Within PBEsol, tetragonal RbH₈GaN₄ (P4/n, No. 85) (remark: doubtful) is found to have a directional harmonic mean hole mass ⟨1/mh*⟩⁻¹ of 3.008 m_e. Within r²SCAN, trigonal Al₇Cu₃Co₄ (P3m1, No. 156) (+1.6% uniaxial strain along [11-20]) is found to have a density of states within about 0.4 eV of the Fermi energy of 0.434 states/eV per atom, a degree of spin polarisation around EF of -29.05 % and a max. atomic spin moment ms of 1.536 μB. Within MACE-MPA-0 (machine-learned potential), trigonal WSiGe (P3₂12, No. 153) (-1.5% uniaxial strain along [0001]) is found to have a wavenumber of the lowest-lying optical phonon at the Brillouin zone centre (negative if imaginary) of 104.9 cm⁻¹. Within PW91, monoclinic H₃GaO₃ (P2₁/c, No. 14) is found to have a theoretical minimum direct band gap of 4.035 eV.